When Ta4N5 (I4/m) is calculated with HSE06 (remark: doubtful: it includes the strain energy of another functional's geometry), the ΔE_f is -1.17 eV atom⁻¹.

We ran SevenNet-l3i5 (machine-learned potential) on LaCe3Co2Ni2N2 (No. 69) and found that its ΔE_f is -0.60 eV atom⁻¹.

We ran PBEsol on K4Au4Se7S (No. 44) and found that its ΔE_f is -0.57 eV atom⁻¹.

We ran OFR2 on CaFeNiAs2 (No. 119) (remark: not the ground state; doubtful: it includes the strain energy of another functional's geometry) and found that its ΔE_f is -0.61 eV atom⁻¹.

We ran r²SCAN+SOC on Zr4ZnGaC2 (No. 187) (remark: doubtful: it includes the strain energy of another functional's geometry) and found that its ΔE_f is -0.74 eV atom⁻¹.

We ran PBEsol on BiIn3Se6 (P21/m) and found that its ΔE_f is -0.45 eV atom⁻¹.

We ran MACE-MPA-0 (machine-learned potential) on MnSnPb (No. 46) and found that its ΔE_f is 0.12 eV atom⁻¹.

When ordered In0.6Al0.4Sb (No. 119) is calculated with r2SCAN, the ΔE_f is -0.24 eV atom⁻¹.

We ran rev-vdW-DF2 on RuPd5GeSi2 (Amm2) (remark: doubtful: it includes the strain energy of another functional's geometry) and found that its ΔE_f is -0.45 eV atom⁻¹.

When TaWGe (No. 189) is calculated with PET-MAD-S 1.6 (machine-learned potential), the ΔE_f is -0.16 eV atom⁻¹.

We ran optB86b-vdW on VPdTe4 (Cm) (remark: doubtful: it includes the strain energy of another functional's geometry) and found that its ΔE_f is -0.26 eV atom⁻¹.

We ran r2SCAN on La4Ir8Si3Ge5 (No. 5) and found that its ΔE_f is -0.98 eV atom⁻¹.

We ran rev-vdW-DF2 on CoCrS2Br2 (No. 11) and found that its ΔE_f is -0.73 eV atom⁻¹.

We ran PBEsol on SrNiSi2 (No. 160) and found that its ΔE_f is -0.54 eV atom⁻¹.

When sigma-Ni2P2O7 is calculated with r²SCAN+rVV10 (remark: not the ground state), the ΔE_f is -2.03 eV atom⁻¹.

We ran PBEsol+D3(BJ) on Li2AgPSe4 (I-42m) and found that its ΔE_f is -0.47 eV atom⁻¹.